Computed values

At the DFT (PBE) level, SrPbHf2O6 (Pmm2) ((001) biaxial strain, ε = +3%) shows a maximum first-shell Sr–neighbour separation r_max of 3.117 Å and an out-of-plane strain ε⊥ for the (001) orientation of -1.690 %.